Computed values

- Sn2InZn2 (#127): DFT (r2SCAN) unscreened plasma energy of free electrons 7.53 eV, least unscreened plasma energy over polarisations 7.33 eV, lowest plasmon 12.64 eV, plasmonic quality −ε1/ε2 at 633 nm 2.0, sunlight absorbed by an opaque piece 11 %, daylight through a 10 nm film 11 %